Calculated properties

crystal	space group	system	theory	remark	result	lab value
VSnS3Se	No. 11	-	PBE+D3(BJ)	-	volume 20.4 Å³/atom	-
alpha-NaCoO2	-	(11-20) surface plane, 4.3 Å thick film	PBEsol	-	⟨dNN⟩ 1.954 Å; distance between the top and bottom atomic planes of the slab 3.544 Å; shortest interatomic contact 1.787 Å	-
ε-Ni3N	-	-	PBEsol	-	density of states within about 0.4 eV of the Fermi energy 0.706 states/eV per atom	-
Ba3P4	Fdd2	(010) surface, 13.8 Å film	PBE	-	CBM depth below vacuum 2.32 eV	-
SnSi3	P3m1	neutral Si-on-Sn antisite, 36-atom cell, Sn-rich	SevenNet-0 (machine-learned potential)	-	formation enthalpy -0.65 eV	-
iron nickel arsenide (FeNiAs4)	No. 166	point defect Ge_As (4-fold site), 1 in every 16 substituted	PBEsol	-	density of states within about 0.4 eV of the Fermi energy 0.570 states/eV per atom	-
yttrium ruthenium phosphide (YRu2P2)	No. 139	(100) surface plane, 4.0 Å thick film	PBEsol	-	vacuum work function 4.38 eV	-
VSi2	-	(0001) film, about 11 Å thick, with Nb for the outermost V	PBEsol	doubtful	vacuum work function 3.82 eV	-
lithium silver oxide (LiAgO)	No. 111	neutral point defect Li_Ag, calculated in a cell of 24 atoms	PBE	-	calculated width of the largest electronic gap close to EF 0.996 eV; calculated electronic gap between occupied and empty levels 0.996 eV	-
platinum palladium silicide (PtPdSi2)	No. 31	(100) surface plane, 8.8 Å thick film	rev-vdW-DF2	-	surface energy σ 1.70 J/m^2	-
CdBiO2Cl	-	neutral Cd vacancy in a sheet, 20-atom cell	RPBE+D3	doubtful	ionisation energy 6.33 eV	-
lithium chromium oxide (Li2CrO3)	No. 9	(010) surface plane, 12.7 Å thick film	r²SCAN	-	net spin moment 0.33 μB/atom	-
magnesium tin oxide (MgSn2O4)	No. 74	neutral point defect V_O (3-fold site), 28-atom supercell, referenced to the pure elements	LDA	-	formation enthalpy 3.91 eV	-
hafnium zirconium titanium nitride (HfZrTi2N4)	No. 47	point defect W_Zr, 1 in every 4 substituted	PBEsol	-	unit-cell edge length a 3.093 Å; length of lattice vector b 4.360 Å; cell length c 6.195 Å; average bond length at the dopant site (6 nearest neighbors) 2.172 Å; change in cell volume per atom -1.372 %	-
Sn	No. 64	(001) surface plane, 9.7 Å thick film	r²SCAN	doubtful: it includes the strain energy of another functional's geometry	surface energy σ 0.28 J/m^2	Sn (I41/amd): mean surface energy 0.68 J/m² (polycrystal)
Ge2CO2	No. 119	at a (001) biaxial strain of -0.5%, indices referred to the ordered structure's axes	HSE06	-	calculated width of the largest electronic gap close to EF 2.822 eV; calculated electronic gap between occupied and empty levels 2.822 eV	-